First-principles data

With PET-OMat-S (machine-learned potential), we obtain for Fe2Pd7 (P-62m) a volume of 14.8 Å³/atom.
Calculations on Fe₄Ni₂CdGa (No. 115) with r²SCAN yield a formation energy of 0.03 eV/atom.
Calculations on NiPtSi₂ (No. 26) with TM yield a formation energy of -0.65 eV/atom.
Calculations on TiMnPt₂ (No. 123) (in the unit cell of ZrMnPt₂) with LDA (VWN) yield a magnetic moment of 0.71 μB/atom.